According to ωB97M-V//ωB97X-D3(BJ), the gas-phase ion-pair formation e⁻ + Et2S2 → CH3CH2SSCH2CH2⁺ (rearranged) + H⁻ + e⁻ (parent molecule: diethyl disulfide) (remark: not checked against measurements) has a reaction threshold energy from thermochemistry at 0 K of 9.70 eV.